Compound & System & Method & Remark & Result \\
\hline
the aqueous equilibrium [Ru(H2O)6]³⁺ + HO2⁻ ⇌ [Ru(HO2)(H2O)5]²⁺ + H2O & ligand, in any protonation state: peroxide & PBE0-D3(BJ)/SMD//B3LYP-D4 with no outer waters & the same calculation in ωB97M-V/SMD missed its lab check; the method's mean absolute error on like measurements is 8.8 log units & log10 K_assoc at T = 25 °C 31.1 \\
the aqueous equilibrium [CuF3(H2O)3]⁻ + F⁻ ⇌ [CuF4(H2O)]²⁻ + 2 H2O & - & ωB97M-V/SMD//B3LYP-D4 with 12 explicit outer waters & this method missed its lab check; the method's mean absolute error on like measurements is 1.8 log units & log10 K_assoc at T = 25 °C -0.7; ΔG° of reaction at 25 °C 3.9 kJ/mol \\
aqueous-phase ligand exchange equilibrium [In(NH3)5(H2O)]³⁺ + NH3 ⇄ [In(NH3)6]³⁺ + H2O & - & r²SCAN-D4/SMD//B3LYP-D4 with no outer waters & the same calculation in ωB97M-V/SMD missed its lab check; the method's mean absolute error on like measurements is 8.8 log units & log10 K_assoc at T = 25 °C 4.4 \\
reaction of [Co(HO2)(H2O)5]⁺ with HO2⁻ in water yielding dissolved [Co(HO2)2(H2O)3] plus 2 H2O & ligand, in any protonation state: peroxide & PBE0-D3(BJ)/SMD//B3LYP-D4 with 12 explicit outer waters & the same calculation in ωB97M-V/SMD missed its lab check; the method's mean absolute error on like measurements is 2.2 log units & log10 K_assoc at T = 25 °C 1.7 \\
reaction of the [Ce(C2O4)(H2O)6]⁺ cation with the C2O4²⁻ dianion in water to produce [Ce(C2O4)2(H2O)4]⁻ plus 2 H2O & ligand, in any protonation state: oxalate & r²SCAN-D4/SMD//B3LYP-D4 with 12 explicit outer waters & the same calculation in ωB97M-V/SMD missed its lab check; the method's mean absolute error on like measurements is 1.9 log units; Ce's f orbital was held fixed, which can move it by several kJ/mol & log10 K_assoc at T = 25 °C 3.4 \\
aqueous-phase substitution reaction [Au(H2O)2]⁺ + C2H3N3 → [Au(C2H3N3)(H2O)]⁺ + H2O & ligand, in any protonation state: 1,2,4-triazole & ωB97M-V/SMD//B3LYP-D4 with 12 explicit outer waters & this method missed its lab check; the method's mean absolute error on like measurements is 1.8 log units & log10 K_assoc at T = 25 °C 8.0; ΔG° of reaction at 25 °C -45.5 kJ/mol \\
formation of the neutral complex [Mg(C2O4)(H2O)4] from [Mg(H2O)6]²⁺ and C2O4²⁻ with release of 2 H2O in aqueous solution & ligand, in any protonation state: oxalate & r²SCAN-D4/SMD//B3LYP-D4 with 12 explicit outer waters & the same calculation in ωB97M-V/SMD missed its lab check; the method's mean absolute error on like measurements is 1.9 log units & log10 K_assoc at T = 25 °C 6.7 \\
aqueous-phase ligand exchange equilibrium [In(H2O)6]³⁺ + C2H4N4 ⇄ [In(C2H4N4)(H2O)5]³⁺ + H2O & ligand, in any protonation state: 3-amino-1,2,4-triazole & PBE0-D3(BJ)/SMD//B3LYP-D4 with 12 explicit outer waters & the same calculation in ωB97M-V/SMD missed its lab check; the method's mean absolute error on like measurements is 2.2 log units & log10 K_assoc at T = 25 °C 3.4 \\
Cl⁻ coordination to aqueous [AuCl(H2O)3]²⁺ forming [AuCl2(H2O)2]⁺ and releasing H2O & - & ωB97M-V/SMD//B3LYP-D4 with 12 explicit outer waters & this method missed its lab check; the method's mean absolute error on like measurements is 1.8 log units & log10 K_assoc at T = 25 °C 7.8; ΔG° of reaction at 25 °C -44.5 kJ/mol \\
[Ce(H2O)8]³⁺(aq) + H3SiO4⁻(aq) ⇌ [Ce(H3SiO4)(H2O)7]²⁺(aq) + H2O & ligand, in any protonation state: silicate & PBE0-D3(BJ)/SMD//B3LYP-D4 with no outer waters & the same calculation in ωB97M-V/SMD missed its lab check; the method's mean absolute error on like measurements is 8.8 log units & log10 K_assoc at T = 25 °C 12.3 \\
the aqueous equilibrium [Cu(H2O)4]⁺ + CO3²⁻ ⇌ [Cu(CO3)(H2O)2]⁻ + 2 H2O & ligand, in any protonation state: carbonate & PBE0-D3(BJ)/SMD//B3LYP-D4 with no outer waters & the same calculation in ωB97M-V/SMD missed its lab check; the method's mean absolute error on like measurements is 8.8 log units & log10 K_assoc at T = 25 °C 13.5 \\
reaction [Cu(H2O)6]²⁺ + C4H13N3 ⇌ [Cu(C4H13N3)(H2O)2]²⁺ + 4 H2O in aqueous solution & ligand, in any protonation state: diethylenetriamine & PBE0-D3(BJ)/SMD//B3LYP-D4 with no outer waters & the same calculation in ωB97M-V/SMD missed its lab check; the method's mean absolute error on like measurements is 8.8 log units & log10 K_assoc at T = 25 °C 31.7 \\